## α-cristobalite SiO2(101) at a hydroxyl coverage of 4.9 nm⁻² (one OH per silanol Si), reaction O-AlMeCl* + H2O2 → O-AlCl(OOH)* + CH4 (co-reactant's ligand exchange; following O-H* + AlMe2Cl → O-AlMeCl* + CH4; the grafted Al is bonded to one O and one OH of the surface), 1.63 nm² supercell
HSE06-D3(BJ)//r²SCAN+rVV10 with a CCSD(T) cluster correction results
remark: r2SCAN+rVV10 missed its lab check on barriers
energy barrier relative to the adsorbed reactants: 1.27 eV
TS energy relative to isolated reactants: 0.45 eV
reverse barrier from the adsorbed products: 2.18 eV

## HfO2 (space group Pca21), N on O's site next to interstitial H, charge +1, spin 1/2, on the O site with 3 Hf at a mean 2.10 Å, about C1 symmetry, nucleus: Hf with 6 O at 2.02 to 2.21 Å and 1 N at 2.49 Å, 2.49 Å from the atom with the most spin
PBEsol on HSE06 geometries results
remark: this charge is never the stable one; the electron may be partly the host's own
∫(ρ↑ − ρ↓) dV over the atom's Voronoi cell: 0.023 electrons